A neutral Cu vacancy defect in sulvanite-type VCu3Se4 (32 atoms per supercell) was studied in GGA-PBEsol, where its mean outward NN displacement Δr around the defect equals -0.107 angstrom and its largest displacement magnitude among host-lattice atoms equals 0.109 angstrom. Within r²SCAN, a neutral Sn vacancy defect in Sn2InPt9 (P4/mmm) (24 atoms per supercell) is found to have a mean outward NN displacement Δr around the defect of -0.050 angstrom and a largest displacement magnitude among host-lattice atoms of 0.094 angstrom. Within r²SCAN, a neutral Sb vacancy defect (site 5 of 5) in Ga5InAsSb5 (P3m1) (36 atoms per supercell) is found to have a mean outward NN displacement Δr around the defect of -0.361 angstrom and a largest displacement magnitude among host-lattice atoms of 0.577 angstrom. A neutral Pd vacancy defect (14-fold site) in ordered Mg0.5Zn0.5TiPd2 (R-3m) (32 atoms per supercell) was studied in r²SCAN, where its mean outward NN displacement Δr around the defect equals -0.016 angstrom and its largest displacement magnitude among host-lattice atoms equals 0.106 angstrom.